DFT results

When adsorbed C$_2$H$_4$ on clean GaN(10$\bar{1}$0) (not dissociated, surface concentration 1.01E14 cm-2) is calculated with r2SCAN+rVV10, the shortest C(adsorbate)-Ga(surface) bond length is 1.98 Å, the shortest C(adsorbate)-N(surface) bond length is 1.52 Å, the largest-magnitude change in C-C bond length on adsorption (signed) is 0.218 Å and the maximum adsorption-induced C–H bond length change is 0.013 Å.